First-principles data

## WMoP2Br2, 2D form
HSE results
remark: doubtful: it includes the strain energy of another functional's geometry
energy of mixing from MoPBr and WPBr as such sheets: -3.312 meV/atom